DFT results

LAK on r2SCAN geometries predicts that a Zn atom (bonded to 4 O; 3.73 Å from the defect) at an O vacancy with one H 2.2 Å away (charge -1; as H on metal; the missing O was bonded to 2 Ga and 2 Zn; the metals nearest to the vacant site are Ga at 1.4 Å, Ga at 1.6 Å, Zn at 2.1 Å, Zn at 2.6 Å and Zn at 2.7 Å) in amorphous GaZnO_x (Ga/Zn = 1/1) (remark: such values missed their lab check; a learned potential made the glass; metals trap two of the electrons) has a C_Q(⁶⁷Zn) of -23.3 MHz. HSE06 on r2SCAN geometries gives a Zn atom (bonded to 4 O; to 5 O without the defect; 2.81 Å from the defect) at an O vacancy holding two H (charge +2; as one H on metal and a hydroxyl; the missing O was bonded to 3 In; nearest metals In at 2.0 Å, In at 2.3 Å, In at 2.7 Å, Zn at 2.8 Å and In at 3.5 Å) in amorphous InZnO_x (In/Zn = 5/1) (remark: such values missed their lab check; a learned potential made the glass) a C_Q(⁶⁷Zn) of 17.5 MHz. r2SCAN with semicore states gives a Zn atom (bonded to 4 O at 1.89 to 2.44 Å) in amorphous phase of In-Ga-Zn-O with 1:2:1 cation stoichiometry (defect-free quenched configuration #6) (remark: such values missed their lab check; a learned potential made the glass) a C_Q(⁶⁷Zn) of 41.7 MHz. HSE06 on r2SCAN geometries gives a Zn atom (bonded to 4 O; to 5 O without the defect; 2.50 Å from the defect) at an O vacancy (charge +2; the missing O was bonded to 2 In and 2 Zn; nearest metals Zn at 2.1 Å, In at 2.4 Å, Zn at 2.5 Å, In at 2.7 Å and In at 3.2 Å) in amorphous In-Zn oxide (In:Zn = 2:1) (remark: such values missed their lab check; a learned potential made the glass) a C_Q(⁶⁷Zn) of -18.8 MHz.